Relaxed structures from a DFT study of the ligand transfer F* + SiCl(CH3)3 → Cl* + SiF(CH3)3, which hands Cl to a top Mg atom (originally bonded to 5 F) on MgF2(110)

They can include metastable forms and reference structures, such as a clean host or a free molecule. Learned potentials proposed many of the starting structures, and made any amorphous part.

A slab (C3ClF96H9Mg48Si), relaxed in r2SCAN+rVV10 with the first 40 atoms held:
158
Lattice="13.0206 0 0 6.5103 12.1487 0 0 0 27.5" pbc="T T F"
F 0.002 -0.001 6
F 6.512 -0.001 6
F 6.512 3.036 6
F 13.023 3.036 6
F 6.512 6.074 6
F 13.022 6.073 6
F 6.512 9.111 6
F 13.022 9.111 6
Mg 6.51 1.518 7.135
Mg 13.02 1.518 7.135
Mg 6.51 4.555 7.135
Mg 13.02 4.555 7.135
Mg 6.51 7.592 7.135
Mg 13.02 7.592 7.135
Mg 6.51 10.629 7.135
Mg 13.02 10.629 7.135
F 2.028 1.517 7.167
F 4.482 1.518 7.162
F 8.538 1.517 7.167
F 10.992 1.518 7.162
F 4.481 4.555 7.162
F 8.538 4.554 7.167
F 10.992 4.554 7.162
F 15.048 4.555 7.167
F 4.481 7.592 7.162
F 8.538 7.591 7.167
F 10.992 7.591 7.162
F 15.048 7.592 7.167
F 8.538 10.629 7.167
F 10.992 10.629 7.162
F 15.048 10.629 7.167
F 17.503 10.629 7.162
Mg 3.255 -0.001 7.346
Mg 9.765 -0.001 7.346
Mg 3.255 3.036 7.346
Mg 9.765 3.036 7.346
Mg 3.255 6.074 7.346
Mg 9.765 6.073 7.346
Mg 9.765 9.11 7.346
Mg 16.275 9.111 7.346
F 6.508 6.073 8.549
F 6.508 9.11 8.549
F 19.529 12.147 8.55
F 6.508 0 8.55
F 6.507 3.037 8.55
F 13.019 3.037 8.551
F 13.018 6.073 8.55
F 13.019 9.11 8.55
F 3.258 0.007 9.259
F 9.767 0.002 9.256
F 3.258 3.039 9.27
F 9.767 3.037 9.258
F 3.258 6.062 9.264
F 9.767 6.074 9.258
F 9.768 9.109 9.256
F 16.278 9.108 9.255
F 1.296 1.516 10.539
F 5.216 1.516 10.544
F 7.812 1.517 10.527
Mg 9.766 1.519 10.531
F 11.72 1.516 10.531
Mg 6.511 3.035 10.53
Mg 13.021 3.035 10.532
F 7.812 4.556 10.526
Mg 9.766 4.555 10.528
F 11.72 4.556 10.531
F 14.316 4.555 10.546
Mg 6.512 6.074 10.527
Mg 13.021 6.074 10.532
F 5.216 7.593 10.538
F 7.812 7.594 10.526
Mg 9.767 7.592 10.528
F 11.721 7.594 10.533
F 14.317 7.593 10.534
Mg 16.277 7.587 10.53
Mg 6.511 9.112 10.53
Mg 13.022 9.111 10.533
F 7.809 10.627 10.526
Mg 9.767 10.628 10.521
F 11.724 10.627 10.533
F 14.32 10.629 10.527
Mg 16.276 10.631 10.522
F 18.232 10.628 10.531
Mg 6.511 12.147 10.533
Mg 13.021 12.147 10.534
Mg 3.256 1.525 10.557
Mg 3.255 4.548 10.57
F 5.217 4.556 10.551
F 9.763 0 11.805
F 3.255 3.029 11.843
F 9.765 3.04 11.808
F 9.764 6.074 11.806
F 16.273 6.09 11.812
F 9.765 9.106 11.806
F 16.273 9.121 11.791
F 9.765 12.125 11.795
F 6.55 3.033 12.514
F 12.988 3.033 12.513
F 6.551 6.082 12.513
F 12.99 6.084 12.518
F 6.529 9.115 12.518
F 13.015 9.114 12.521
F 13.044 12.139 12.52
F 19.516 12.136 12.518
Mg 9.765 0.002 13.714
Mg 9.772 3.039 13.717
Mg 9.769 6.075 13.713
Mg 16.272 6.076 13.736
Mg 9.769 9.108 13.715
Mg 16.279 9.116 13.695
Mg 9.768 12.142 13.701
F 2.013 1.483 13.837
F 4.503 1.486 13.832
Mg 3.256 3.029 13.808
F 4.501 4.563 13.825
F 15.032 4.565 13.825
F 4.495 7.611 13.845
Mg 6.508 1.518 13.928
F 8.541 1.525 13.919
F 10.992 1.517 13.907
Mg 13.026 1.515 13.926
Mg 6.508 4.554 13.889
F 8.54 4.561 13.922
F 10.995 4.563 13.917
Mg 13.028 4.552 13.909
Mg 6.511 7.594 13.915
F 8.54 7.587 13.924
F 10.996 7.588 13.921
Mg 13.028 7.594 13.926
F 15.046 7.614 13.877
Mg 6.512 10.629 13.934
F 8.54 10.62 13.913
F 10.997 10.623 13.907
Mg 13.024 10.631 13.936
F 15.052 10.631 13.91
F 17.504 10.632 13.904
F 6.519 0.004 15.077
F 13.014 3.041 15.062
F 6.5 3.054 15.066
F 6.461 6.065 15.067
F 13.075 6.069 15.073
F 6.499 9.102 15.072
F 13.025 9.107 15.077
F 19.527 12.147 15.074
H 4.241 6.085 15.816
H 15.42 5.925 15.977
Cl 3.162 2.795 16.389
C 3.372 5.99 16.478
H 16.372 6.898 17.086
H 6.037 4.2 17.161
Si 3.646 4.5 17.564
C 5.415 4.312 18.051
H 14.431 4.516 18.589
H 5.751 5.195 18.599
H 5.56 3.435 18.684
C 2.434 4.444 18.962
H 2.527 3.516 19.528
H 15.629 5.278 19.646

A slab (C3ClF96H9Mg48Si), relaxed in r2SCAN+rVV10 with the first 40 atoms held:
158
Lattice="13.0206 0 0 6.5103 12.1487 0 0 0 27.5" pbc="T T F"
F 0.002 -0.001 6
F 6.512 -0.001 6
F 6.512 3.036 6
F 13.023 3.036 6
F 6.512 6.074 6
F 13.022 6.073 6
F 6.512 9.111 6
F 13.022 9.111 6
Mg 6.51 1.518 7.135
Mg 13.02 1.518 7.135
Mg 6.51 4.555 7.135
Mg 13.02 4.555 7.135
Mg 6.51 7.592 7.135
Mg 13.02 7.592 7.135
Mg 6.51 10.629 7.135
Mg 13.02 10.629 7.135
F 2.028 1.517 7.167
F 4.482 1.518 7.162
F 8.538 1.517 7.167
F 10.992 1.518 7.162
F 4.481 4.555 7.162
F 8.538 4.554 7.167
F 10.992 4.554 7.162
F 15.048 4.555 7.167
F 4.481 7.592 7.162
F 8.538 7.591 7.167
F 10.992 7.591 7.162
F 15.048 7.592 7.167
F 8.538 10.629 7.167
F 10.992 10.629 7.162
F 15.048 10.629 7.167
F 17.503 10.629 7.162
Mg 3.255 -0.001 7.346
Mg 9.765 -0.001 7.346
Mg 3.255 3.036 7.346
Mg 9.765 3.036 7.346
Mg 3.255 6.074 7.346
Mg 9.765 6.073 7.346
Mg 9.765 9.11 7.346
Mg 16.275 9.111 7.346
F 13.019 3.036 8.549
F 6.508 6.073 8.55
F 13.019 6.072 8.549
F -0.001 0 8.55
F 6.508 -0.001 8.551
F 6.508 3.036 8.551
F 6.508 9.111 8.551
F 13.019 9.111 8.55
F 3.255 0.002 9.27
F 9.766 -0.001 9.258
F 3.254 3.026 9.264
F 9.766 3.037 9.258
F 3.255 6.071 9.255
F 9.765 6.071 9.256
F 9.765 9.119 9.259
F 16.276 9.114 9.257
F 1.293 1.519 10.549
F 5.215 1.518 10.547
F 7.811 1.519 10.528
Mg 9.765 1.518 10.528
F 11.719 1.518 10.528
Mg 6.51 3.037 10.533
Mg 13.019 3.037 10.527
Mg 3.254 4.551 10.53
F 5.214 4.556 10.536
F 7.81 4.556 10.531
Mg 9.764 4.555 10.528
F 11.719 4.556 10.528
F 14.315 4.556 10.537
Mg 6.509 6.074 10.532
Mg 13.019 6.075 10.53
F 5.211 7.592 10.529
F 7.807 7.59 10.531
Mg 9.765 7.591 10.521
F 11.722 7.59 10.528
F 14.319 7.591 10.529
Mg 16.276 7.595 10.522
Mg 6.509 9.11 10.534
Mg 13.019 9.11 10.533
F 7.805 10.628 10.542
F 11.724 10.628 10.541
F 14.321 10.628 10.529
Mg 16.275 10.631 10.531
F 18.23 10.629 10.529
Mg 6.509 12.146 10.531
Mg 13.02 12.147 10.533
Mg 3.255 1.511 10.57
Mg 9.765 10.636 10.557
F 9.766 0.003 11.809
F 9.766 3.037 11.806
F 3.256 3.053 11.811
F 9.765 6.069 11.806
F 16.277 6.084 11.791
F 9.764 9.088 11.795
F 16.278 9.112 11.805
F 9.763 12.14 11.842
F 6.542 3.046 12.52
F 12.98 3.044 12.514
F 6.518 6.077 12.52
F 13.003 6.079 12.517
F 6.488 9.102 12.519
F 13.038 9.099 12.517
F 13.056 12.146 12.513
F 19.492 12.145 12.515
Mg 9.759 0.003 13.718
Mg 3.258 3.04 13.736
Mg 9.763 3.037 13.713
Mg 9.762 6.072 13.716
Mg 16.272 6.08 13.695
Mg 9.764 9.106 13.7
Mg 16.278 9.114 13.715
F 2.009 1.527 13.826
F 4.499 1.528 13.82
F 15.036 4.575 13.844
F 8.52 10.598 13.834
F 11.009 10.596 13.832
Mg 9.765 12.141 13.806
Mg 6.502 1.516 13.913
F 8.537 1.527 13.92
F 10.991 1.523 13.922
Mg 13.024 1.517 13.894
F 4.485 4.577 13.873
Mg 6.504 4.556 13.926
F 8.536 4.551 13.923
F 10.992 4.551 13.922
Mg 13.02 4.558 13.914
F 4.48 7.594 13.908
Mg 6.508 7.593 13.935
F 8.535 7.586 13.907
F 10.991 7.583 13.912
Mg 13.019 7.593 13.935
F 15.048 7.596 13.905
Mg 6.515 10.63 13.93
Mg 13.017 10.627 13.925
F 15.05 10.629 13.908
F 17.501 10.637 13.919
F 0.013 0.016 15.069
F 6.517 0.004 15.062
F 6.453 3.033 15.075
F 13.071 3.03 15.067
F 6.506 6.07 15.076
F 13.032 6.065 15.072
F 6.503 9.113 15.075
F 13.023 9.112 15.074
H 2.279 3.044 15.82
H 4.125 2.9 15.962
Cl 9.875 11.907 16.383
C 3.156 2.956 16.472
H 3.175 3.864 17.081
H 13.537 1.151 17.208
Si 2.911 1.467 17.565
C 1.152 1.274 18.087
H 5.172 1.461 18.52
H 13.84 2.161 18.633
H 1.021 0.403 18.73
C 4.161 1.415 18.929
H 4.07 0.5 19.516
H 4.023 2.265 19.602

A slab (C3ClF96H9Mg48Si), relaxed in r2SCAN+rVV10 with the first 40 atoms held:
158
Lattice="13.0206 0 0 6.5103 12.1487 0 0 0 27.5" pbc="T T F"
F 0.002 -0.001 6
F 6.512 -0.001 6
F 6.512 3.036 6
F 13.023 3.036 6
F 6.512 6.074 6
F 13.022 6.073 6
F 6.512 9.111 6
F 13.022 9.111 6
Mg 6.51 1.518 7.135
Mg 13.02 1.518 7.135
Mg 6.51 4.555 7.135
Mg 13.02 4.555 7.135
Mg 6.51 7.592 7.135
Mg 13.02 7.592 7.135
Mg 6.51 10.629 7.135
Mg 13.02 10.629 7.135
F 2.028 1.517 7.167
F 4.482 1.518 7.162
F 8.538 1.517 7.167
F 10.992 1.518 7.162
F 4.481 4.555 7.162
F 8.538 4.554 7.167
F 10.992 4.554 7.162
F 15.048 4.555 7.167
F 4.481 7.592 7.162
F 8.538 7.591 7.167
F 10.992 7.591 7.162
F 15.048 7.592 7.167
F 8.538 10.629 7.167
F 10.992 10.629 7.162
F 15.048 10.629 7.167
F 17.503 10.629 7.162
Mg 3.255 -0.001 7.346
Mg 9.765 -0.001 7.346
Mg 3.255 3.036 7.346
Mg 9.765 3.036 7.346
Mg 3.255 6.074 7.346
Mg 9.765 6.073 7.346
Mg 9.765 9.11 7.346
Mg 16.275 9.111 7.346
F 13.017 -0.001 8.549
F 13.018 3.036 8.548
F 13.017 6.073 8.549
F 6.508 9.111 8.55
F 6.507 3.036 8.551
F 6.507 6.074 8.55
F 13.018 9.111 8.55
F 13.017 12.147 8.55
F 3.259 0.011 9.261
F 3.259 3.036 9.272
F 9.772 3.036 9.257
F 3.259 6.061 9.261
F 9.772 6.075 9.258
F 9.77 9.11 9.256
F 16.28 9.111 9.256
F 16.282 12.146 9.257
Mg 6.512 -0.001 10.533
F 1.297 1.517 10.538
F 5.216 1.518 10.55
F 7.814 1.515 10.522
Mg 9.768 1.517 10.528
F 11.724 1.517 10.534
Mg 6.514 3.036 10.533
Mg 13.024 3.036 10.525
F 5.216 4.554 10.55
F 7.814 4.558 10.522
Mg 9.768 4.556 10.528
F 11.723 4.556 10.534
F 14.318 4.556 10.538
Mg 6.512 6.074 10.532
Mg 13.023 6.075 10.528
F 5.215 7.594 10.536
F 7.812 7.594 10.527
Mg 9.767 7.593 10.53
F 11.723 7.594 10.536
F 14.32 7.594 10.525
Mg 16.277 7.589 10.521
Mg 6.513 9.11 10.533
Mg 13.023 9.112 10.533
F 7.809 10.627 10.525
Mg 9.767 10.632 10.521
F 11.725 10.627 10.536
F 14.323 10.628 10.526
Mg 16.278 10.628 10.53
F 18.234 10.627 10.536
Mg 6.513 12.146 10.528
Mg 3.257 1.529 10.567
Mg 3.257 4.544 10.567
F 9.764 3.036 11.802
F 9.768 6.074 11.805
F 16.269 6.092 11.801
F 9.762 9.112 11.803
F 16.273 9.109 11.803
F 9.758 12.129 11.801
F 16.278 12.147 11.805
F 3.239 3.036 11.86
F 6.559 3.036 12.51
F 13.009 3.036 12.51
F 6.54 6.088 12.515
F 13.016 6.082 12.514
F 6.523 9.114 12.521
F 13.034 9.108 12.522
F 6.506 12.139 12.514
F 13.05 12.133 12.515
Mg 3.27 0.002 13.709
Mg 9.758 3.036 13.71
Mg 3.27 6.07 13.709
Mg 9.774 6.075 13.714
Mg 9.768 9.114 13.712
Mg 16.279 9.107 13.712
Mg 16.284 12.146 13.714
F 4.508 1.496 13.822
Mg 3.258 3.036 13.839
F 4.508 4.577 13.819
F 2.02 1.49 13.881
Mg 6.514 1.515 13.918
F 8.547 1.511 13.911
F 10.998 1.524 13.897
Mg 13.028 1.517 13.895
F 10.998 4.548 13.898
Mg 6.514 4.557 13.918
F 8.547 4.562 13.91
Mg 13.028 4.555 13.895
F 15.04 4.582 13.88
F 4.491 7.598 13.9
Mg 6.518 7.593 13.934
F 8.547 7.594 13.914
F 10.999 7.595 13.9
Mg 13.027 7.59 13.931
F 15.054 7.588 13.919
Mg 6.516 10.63 13.931
F 8.544 10.633 13.919
F 11.001 10.623 13.901
Mg 13.028 10.627 13.934
F 15.058 10.626 13.914
F 17.509 10.626 13.9
F 6.514 0 15.069
F 12.999 0.013 15.066
F 6.524 3.036 15.053
F 13.041 3.036 15.06
F 6.513 6.072 15.069
F 12.999 6.059 15.066
F 6.516 9.115 15.076
F 13.027 9.106 15.076
Cl 3.602 3.045 16.415
H 13.668 1.4 16.879
H 13.638 4.641 16.885
C 1.176 1.468 17.829
C 14.172 4.584 17.832
H 1.821 0.593 17.931
H 14.803 5.47 17.928
Si 2.144 3.034 17.987
H 13.453 1.425 18.631
H 13.433 4.617 18.638
H 3.858 2.161 19.543
C 3.214 3.041 19.506
H 3.847 3.928 19.543
H 2.585 3.037 20.4

A slab (C3ClF96H9Mg48Si), relaxed in r2SCAN+rVV10 with the first 40 atoms held:
158
Lattice="13.0206 0 0 6.5103 12.1487 0 0 0 27.5" pbc="T T F"
F 0.002 -0.001 6
F 6.512 -0.001 6
F 6.512 3.036 6
F 13.023 3.036 6
F 6.512 6.074 6
F 13.022 6.073 6
F 6.512 9.111 6
F 13.022 9.111 6
Mg 6.51 1.518 7.135
Mg 13.02 1.518 7.135
Mg 6.51 4.555 7.135
Mg 13.02 4.555 7.135
Mg 6.51 7.592 7.135
Mg 13.02 7.592 7.135
Mg 6.51 10.629 7.135
Mg 13.02 10.629 7.135
F 2.028 1.517 7.167
F 4.482 1.518 7.162
F 8.538 1.517 7.167
F 10.992 1.518 7.162
F 4.481 4.555 7.162
F 8.538 4.554 7.167
F 10.992 4.554 7.162
F 15.048 4.555 7.167
F 4.481 7.592 7.162
F 8.538 7.591 7.167
F 10.992 7.591 7.162
F 15.048 7.592 7.167
F 8.538 10.629 7.167
F 10.992 10.629 7.162
F 15.048 10.629 7.167
F 17.503 10.629 7.162
Mg 3.255 -0.001 7.346
Mg 9.765 -0.001 7.346
Mg 3.255 3.036 7.346
Mg 9.765 3.036 7.346
Mg 3.255 6.074 7.346
Mg 9.765 6.073 7.346
Mg 9.765 9.11 7.346
Mg 16.275 9.111 7.346
F 13.019 -0.001 8.548
F 13.018 3.036 8.549
F 13.018 6.072 8.547
F 6.508 9.11 8.545
F 13.019 9.111 8.545
F 6.508 0.003 8.551
F 6.508 3.037 8.566
F 6.508 6.069 8.551
F 3.265 -0.001 9.268
F 9.759 0.003 9.258
F 3.266 3.029 9.26
F 9.759 3.034 9.26
F 3.266 6.072 9.256
F 9.759 6.069 9.256
F 9.767 9.12 9.261
F 16.278 9.11 9.256
Mg 0 0.003 10.528
F 1.295 1.521 10.535
Mg 9.766 1.518 10.536
F 11.72 1.521 10.525
Mg 13.021 3.037 10.533
Mg 3.256 4.556 10.526
Mg 9.766 4.551 10.531
F 11.722 4.554 10.528
F 14.319 4.555 10.524
Mg 6.511 6.076 10.529
Mg 13.021 6.07 10.529
F 5.211 7.592 10.526
F 7.806 7.593 10.527
Mg 9.766 7.594 10.526
F 11.726 7.586 10.527
F 14.322 7.586 10.517
Mg 16.276 7.592 10.526
Mg 6.51 9.113 10.522
Mg 13.022 9.104 10.52
F 7.804 10.631 10.54
F 11.729 10.625 10.545
F 14.322 10.625 10.52
Mg 16.276 10.629 10.525
F 18.23 10.631 10.521
Mg 13.021 12.145 10.525
Mg 3.256 1.513 10.557
F 5.221 1.523 10.569
F 7.808 1.524 10.554
Mg 6.511 3.037 10.567
F 5.217 4.553 10.561
F 7.806 4.551 10.557
Mg 9.766 10.634 10.569
F 3.248 0.008 11.831
F 9.77 3.033 11.813
F 3.249 3.059 11.797
F 9.771 6.067 11.793
F 16.267 6.082 11.803
F 9.764 9.086 11.802
F 16.275 9.111 11.802
F 16.282 12.141 11.806
F 12.978 0.013 12.51
F 13.001 3.046 12.52
F 6.507 6.094 12.512
F 13.034 6.061 12.516
F 6.472 9.117 12.504
F 13.067 9.076 12.502
F 13.069 12.129 12.502
F 6.536 3.047 12.613
Mg 3.272 3.039 13.706
Mg 9.755 3.032 13.728
Mg 9.769 6.074 13.7
Mg 16.275 6.08 13.714
Mg 9.768 9.11 13.729
Mg 16.279 9.111 13.71
Mg 16.28 12.141 13.715
Mg 3.256 0.003 13.793
F 4.512 1.539 13.794
F 2.019 1.557 13.841
F 8.518 10.615 13.785
F 11.018 10.605 13.767
Mg 6.504 1.448 13.92
F 8.529 1.498 13.885
F 10.987 1.514 13.929
Mg 13.031 1.525 13.927
Mg 13.023 4.547 13.937
F 4.496 4.577 13.867
Mg 6.512 4.622 13.934
F 8.53 4.565 13.88
F 10.985 4.55 13.916
F 15.059 4.559 13.92
F 4.484 7.604 13.905
Mg 6.516 7.631 13.906
F 8.535 7.582 13.862
F 11.003 7.573 13.866
Mg 13.02 7.573 13.919
F 15.049 7.597 13.921
Mg 6.521 10.646 13.889
Mg 13.015 10.588 13.873
F 15.05 10.618 13.908
F 17.508 10.626 13.918
F 13.014 3.033 15.08
F 6.512 6.142 15.064
F 13.02 6.068 15.073
F 6.564 9.144 15.064
F 12.969 9.098 15.062
F 6.545 12.144 15.065
F 12.991 12.068 15.052
Cl 6.5 3.026 15.734
F 9.794 12.12 15.79
H 8.858 9.21 15.933
H 10.71 9.197 15.921
C 9.789 9.404 16.482
Si 9.805 11.147 17.141
H 9.79 8.692 17.312
H 7.393 11.445 17.343
H 12.223 11.4 17.325
C 8.242 11.567 18.02
C 11.379 11.565 17.999
H 4.884 0.466 18.301
H 1.738 0.451 18.372
H 8.091 10.916 18.885
H 11.518 10.952 18.892

A slab (C3ClF96H9Mg48Si), relaxed in r2SCAN+rVV10 with the first 40 atoms held:
158
Lattice="13.0206 0 0 6.5103 12.1487 0 0 0 27.5" pbc="T T F"
F 0.002 -0.001 6
F 6.512 -0.001 6
F 6.512 3.036 6
F 13.023 3.036 6
F 6.512 6.074 6
F 13.022 6.073 6
F 6.512 9.111 6
F 13.022 9.111 6
Mg 6.51 1.518 7.135
Mg 13.02 1.518 7.135
Mg 6.51 4.555 7.135
Mg 13.02 4.555 7.135
Mg 6.51 7.592 7.135
Mg 13.02 7.592 7.135
Mg 6.51 10.629 7.135
Mg 13.02 10.629 7.135
F 2.028 1.517 7.167
F 4.482 1.518 7.162
F 8.538 1.517 7.167
F 10.992 1.518 7.162
F 4.481 4.555 7.162
F 8.538 4.554 7.167
F 10.992 4.554 7.162
F 15.048 4.555 7.167
F 4.481 7.592 7.162
F 8.538 7.591 7.167
F 10.992 7.591 7.162
F 15.048 7.592 7.167
F 8.538 10.629 7.167
F 10.992 10.629 7.162
F 15.048 10.629 7.167
F 17.503 10.629 7.162
Mg 3.255 -0.001 7.346
Mg 9.765 -0.001 7.346
Mg 3.255 3.036 7.346
Mg 9.765 3.036 7.346
Mg 3.255 6.074 7.346
Mg 9.765 6.073 7.346
Mg 9.765 9.11 7.346
Mg 16.275 9.111 7.346
F 0 0 8.547
F 13.021 3.037 8.547
F 13.021 6.072 8.547
F 6.512 9.11 8.547
F 13.022 9.112 8.546
F 6.51 0.004 8.55
F 6.511 3.036 8.566
F 6.509 6.069 8.551
F 3.258 0.005 9.257
F 9.751 0.006 9.255
F 3.257 3.047 9.266
F 9.75 3.036 9.26
F 3.258 6.064 9.27
F 9.752 6.069 9.257
F 9.76 9.112 9.255
F 16.27 9.101 9.255
Mg 13.015 0.001 10.529
F 1.293 1.517 10.537
Mg 3.252 1.522 10.534
Mg 9.762 1.519 10.534
F 11.716 1.517 10.516
Mg 13.015 3.035 10.526
Mg 9.762 4.554 10.533
F 11.716 4.552 10.515
Mg 6.504 6.078 10.527
Mg 13.014 6.072 10.525
F 5.213 7.599 10.529
F 7.808 7.595 10.529
Mg 9.763 7.593 10.524
F 11.717 7.593 10.511
F 14.313 7.588 10.54
Mg 6.509 9.116 10.526
Mg 13.019 9.107 10.525
F 7.808 10.635 10.529
Mg 9.763 10.629 10.526
F 11.718 10.625 10.518
F 14.315 10.63 10.531
Mg 16.274 10.629 10.514
F 18.231 10.633 10.514
Mg 13.015 12.143 10.527
F 5.214 1.52 10.553
F 7.802 1.52 10.566
Mg 6.506 3.035 10.563
F 5.216 4.549 10.567
F 7.803 4.55 10.565
Mg 3.252 4.558 10.578
F 14.311 4.553 10.551
Mg 16.274 7.583 10.554
F 3.257 3.012 11.82
F 9.775 3.038 11.81
F 3.264 6.082 11.841
F 9.78 6.079 11.799
F 9.765 9.109 11.802
F 16.277 9.133 11.785
F 9.768 12.14 11.799
F 16.292 12.144 11.796
F 12.992 0.005 12.516
F 12.965 3.022 12.51
F 6.522 6.103 12.505
F 12.952 6.072 12.506
F 6.522 9.14 12.509
F 12.985 9.102 12.507
F 12.998 12.119 12.509
F 6.515 3.024 12.608
Mg 3.235 3.036 13.75
Mg 9.728 3.037 13.724
Mg 9.765 6.08 13.707
Mg 9.754 9.109 13.713
Mg 16.265 9.112 13.691
Mg 9.764 12.144 13.707
Mg 16.278 12.141 13.705
F 8.519 1.49 13.834
F 4.501 4.531 13.831
F 15.014 4.542 13.774
F 8.517 4.582 13.84
Mg 16.27 6.083 13.808
F 4.491 7.636 13.833
F 15.02 7.623 13.811
Mg 6.504 1.444 13.917
F 2.013 1.498 13.871
F 4.487 1.505 13.898
F 10.971 1.529 13.94
Mg 13.007 1.522 13.923
F 10.971 4.546 13.937
Mg 6.497 4.624 13.899
Mg 13.01 4.551 13.887
Mg 6.494 7.634 13.907
F 8.53 7.594 13.892
F 10.986 7.592 13.921
Mg 13.021 7.576 13.917
Mg 6.504 10.646 13.932
F 8.531 10.634 13.898
F 10.984 10.618 13.904
Mg 13.013 10.585 13.917
F 15.04 10.629 13.878
F 17.498 10.631 13.91
F 13.014 0.014 15.074
F 13.059 3.049 15.064
F 6.474 6.128 15.057
F 13.044 6.05 15.06
F 6.52 9.132 15.071
F 13.022 9.081 15.071
F 13.014 12.086 15.061
Cl 6.627 3.039 15.722
F 16.227 6.062 15.801
H 3.958 3.097 16.014
H 2.113 3.214 15.968
C 3.034 3.366 16.542
Si 3.149 5.114 17.172
H 2.979 2.669 17.383
H 5.576 5.305 17.355
H 13.777 5.547 17.359
C 4.737 5.467 18.035
C 14.631 5.649 18.033
H 14.694 6.693 18.345
H 4.773 6.502 18.383
H 4.87 4.814 18.901
H 14.448 5.043 18.923
